HfZrSi in Fmmm
functional: DFT-r2SCAN
modulus of rigidity: 103 GPa
Young's modulus of elasticity: 248 GPa
Poisson coefficient: 0.20
density: 8.70 g cm⁻³
K: 140 GPa
elastic anisotropy (universal index): 0.12

CoPd2Au in P4/mmm
functional: DFT-HSE06
calculated E_gap: 0.00 eV